According to DFT (PBEsol), SnCd2Se2Te (P3m1, No. 156) (pressure: 1.5 GPa) has a density of states within about 0.2 eV of the Fermi level of 0.149 states/eV per atom. At the DFT (PBEsol) level, Ba2ZrPbO6 (I4/m) (+0.8% biaxial strain in the (001) plane) shows a lowest optical phonon at the zone centre (negative if imaginary) of -42.56 cm⁻¹, a mean electronic relative permittivity of 5.309, a long-wavelength refractive index (mean over directions) of 2.304 and a birefringence (extraordinary less ordinary index) of 0.026.